Computed values

crystal  method  spacing [Å]
K(110) on CaF2(110) (fluorite structure)  r2SCAN+rVV10  2.26
La(111) deposited on Ta-terminated Ta2N(10−11) (ε-Fe2N type)  r2SCAN+rVV10  2.03
Cu3Au(111) deposited on SnO2(101) (rutile type)  r2SCAN+rVV10  1.68
Fe(110) on Nb2O5(100) (B-type pentoxide structure)  r2SCAN+rVV10  1.59
Ti(0001) deposited on HfSiO4(100) (zircon type)  r2SCAN+rVV10  1.63
Ag(001) deposited on Si3N4(0001) (α-silicon nitride structure)  r2SCAN+rVV10  1.77
Co(0001) deposited on Si3N4(0001) (β-silicon nitride structure)  r2SCAN+rVV10  1.69
Pd(001) deposited on HfO2(101) (tetragonal zirconia structure)  r2SCAN+rVV10  1.75
CoAl(110) on HfO2(111) (baddeleyite structure)  r2SCAN+rVV10  1.55
Cu(111) deposited on Sb2O3(100) (valentinite type)  r2SCAN+rVV10  2.32
Al3Sc(111) deposited on LiCl(001) (rock salt type)  r2SCAN+rVV10  2.87
Pt(111) deposited on SnO2(110) (rutile type)  r2SCAN+rVV10  1.82
TiAl(101) deposited on Ni2B(101) (CuAl2 type)  r2SCAN+rVV10  1.76
Tl(0001) deposited on ZrC(110) (rock salt type)  r2SCAN+rVV10  2.36
Mg(0001) deposited on Al2O3(0001) (corundum structure)  r2SCAN+rVV10  1.96
Au(001) deposited on YF3(001) (β-YF3 type)  r2SCAN+rVV10  2.29